A fluorine substitutional on oxygen paired with an aluminum substitutional on lanthanum in hexagonal La2O3 (No. 164) (charge 0, spin 1/2, on the O site with 6 La at a mean 2.73 Å, about C1 symmetry, nucleus: La with 7 O at 2.33 to 2.74 Å, 6.68 Å from the atom with the most spin) was studied in DD-PBE0 on HSE06 geometries (remark: the cell is far too small for this state; the isotropic part lacks core polarization), where its ¹³⁹La isotropic hyperfine coupling constant equals 20.9 MHz and its lanthanum-139 axial hyperfine parameter b (with A∥ = a + 2b) equals -0.36 MHz.